| Formula | System | Method | Remark | Result |
|---|---|---|---|---|
| O vacancy with added F near the interface of HfO2/SiO2 on Si0.75Ge0.25(001) strained to Si | 0.1 Å into the amorphous SiO2 from interface 1, the upper (001) face of Si0.75Ge0.25 against SiO2 | DFT-r2SCAN | one site in one model; a metastable level in HSE06; the same calculation in HSE06 missed its lab check | ε(+1/0) − E$_{VBM}$, Si$_{0.75}$Ge$_{0.25}$ 0.41 eV; ε(0/-1) − E$_{VBM}$, Si$_{0.75}$Ge$_{0.25}$ 0.16 eV |
| H_i near the pseudomorphic Si$_{0.75}$Ge$_{0.25}$/Si(001) interface | 4.1 Å into the Si0.75Ge0.25 from interface 1, bonded to 1 Ge + 1 Si at charge +1, bonded to 1 Si at charge -1 | DFT-r2SCAN | one site in one model; the same calculation in HSE06 missed its lab check | ε(+1/-1) − E$_{VBM}$, Si$_{0.75}$Ge$_{0.25}$ 0.25 eV |
| O vacancy in the near-interface region of SiO$_2$ on strained Si$_{0.75}$Ge$_{0.25}$(001) (matched to Si) | 2.7 Å into the amorphous SiO2 from interface 1, at a site bonded to 2 Si | TASK | one site in one model; one charge is only metastable; the same calculation in HSE06 missed its lab check | ε(+1/0) − E$_{VBM}$, Si$_{0.75}$Ge$_{0.25}$ -3.30 eV |